First-principles data

Crystal; Case; Method; Remark; Result
Mo(110) (clean surface); "reaction Mo(CO)6 → Mo(CO)5* + CO* at a full inhibitor layer of (dimethylamino)dimethyl(octyl)silane (bound by SiMe2(nOct)(NMe2) → SiC12H28N* + ½ H2; 2.6 per nm²), 1.54 nm² cell, gas at 10 Pa"; transition-state theory on r2SCAN+rVV10; "not checked against measurements; from a constrained structure, not a true saddle; other bonds change too; the final products' energy is unknown; the inhibitors move aside, over an unknown barrier; the top may be a constrained point on the way into the layer; with estimated vibrations"; "log10 of the net rate per site in s⁻¹, ignoring competing reactions (150 °C) -32.9; log10 of the net rate per site in s⁻¹, ignoring competing reactions (250 °C) -27.3; log10 of the net rate per site in s⁻¹, ignoring competing reactions (350 °C) -23.4"
a-Al2O3 surface covered with fluorine at 7.2 atoms/nm²; methoxo(methyl)bis(methylcyclopentadienyl)hafnium adsorbed, 2.22 nm² cell, gas at 10 Pa; transition-state theory on optB88-vdW//r2SCAN+rVV10; "not checked against measurements; one patch of a glass that a learned potential made; the slab has a lower form"; log10 of the equilibrium fractional coverage by the intact molecule, ignoring reactions (250 °C) 0.0
Ru(0001) (clean surface); "reaction CoCp2 → C10H9Co* + H* (by C-H scission; CoCp2 = bis(cyclopentadienyl)cobalt) at a full inhibitor layer of aniline (bound by aniline → C6H6N* + ½ H2; 1.9 per nm²), less one molecule per cell,, 1.57 nm² cell, gas at 10 Pa"; transition-state theory on optB88-vdW//r2SCAN+rVV10; "not checked against measurements; with estimated vibrations"; "Arrhenius activation energy of the reaction from the adsorbed state (250 °C) 0.24 eV; log10 of the rate constant of the reaction from the adsorbed state in s⁻¹ (250 °C) 10.8; log10 of the reverse rate constant in s⁻¹ (250 °C) 5.4; log10 of the reaction probability per collision (250 °C) 0.0"
TiN(111), with a full layer of O in the places of the next N, and H on one O in three; "H2 adsorbed on a full inhibitor layer of trimethoxy(propyl)silane (bound by Si(nPr)(OMe)3 + H* → SiC5H13O2* + CH4O; 1.8 per nm²), 1.62 nm² cell"; RPBE//r2SCAN+rVV10; r2SCAN+rVV10 missed its lab check on layers' densities and losses; molecular adsorption energy (negative if bound) 0.12 eV